First-principles data

## Zr3Se4 [P63/m]
r²SCAN+rVV10 results
lightness in the CIE L*a*b* color space: 60
redness (a*): -2
CIELAB b*: -1
C* value in CIELAB color space: 2

## tetragonal LaPd2In2 [I4/mmm, no. 139]
DFT-r2SCAN results
lightness in the CIE L*a*b* color space: 77
redness (a*): 7
CIELAB b*: 9
C* value in CIELAB color space: 11

## monoclinic Ca2Ag2Ga [C2/m, no. 12]
DFT-r2SCAN results
lightness in the CIE L*a*b* color space: 85
redness (a*): -1
CIELAB b*: 3
C* value in CIELAB color space: 3

## orthorhombic Ca2Au3Si [Pmm2, no. 25]
DFT-r2SCAN results
lightness in the CIE L*a*b* color space: 75
redness (a*): 3
CIELAB b*: 0.00
C* value in CIELAB color space: 3

## Li4RhH4 [I4/m]
DFT-r2SCAN results
lightness in the CIE L*a*b* color space: 58
redness (a*): -3
CIELAB b*: 11
C* value in CIELAB color space: 11

## Y4Bi2PSe [P2/m]
r²SCAN+rVV10 results
lightness in the CIE L*a*b* color space: 64
redness (a*): 1
CIELAB b*: -6
C* value in CIELAB color space: 6

## LaCu3P2 [C2/m]
DFT-r2SCAN results
lightness in the CIE L*a*b* color space: 73
redness (a*): 1
CIELAB b*: -1
C* value in CIELAB color space: 1

## Ba4Au3 [R-3m]
DFT-r2SCAN results
lightness in the CIE L*a*b* color space: 70
redness (a*): 10
CIELAB b*: 7
C* value in CIELAB color space: 12